Computed values

| Compound | System | Method | Remark | Average Br nearest-neighbor distance [Å] | Displacement Δr of Br relative to the host lattice site [Å] | Mean nearest-neighbour distance at the substitution site in the pristine host [Å] |
|---|---|---|---|---|---|---|
| 2H-WS2 (P63/mmc) with Br on 6.25% of the S sites (2.3×10²¹ cm⁻³) | bulk layered crystal, periodic array of neutral dopants, at the undoped r2SCAN+rVV10 lattice, site symmetry 3m | r2SCAN+rVV10 | not checked against measurements | 2.653 | 0.28 | 2.409 |